First-principles data

[PBE0-D3(BJ)] gaseous Sc(nacnac)3, nacnac: N,N'-dimethyl-2,4-pentanediiminato: shortest Sc-N distance (centre to ligand) = 2.189 Å, longest Sc-N distance (centre to ligand) = 2.237 Å, intrinsic atomic orbital charge on the central Sc = 1.37 e, Bader charge on the central Sc = 2.10 e